When Tl3Cu2ZnF9 in P-3m1 is calculated with r²SCAN, the shortest Cu–F bond length is 2.03 angstrom, the shortest Zn–F bond length is 2.06 angstrom and the shortest Tl–F bond length is 2.89 angstrom.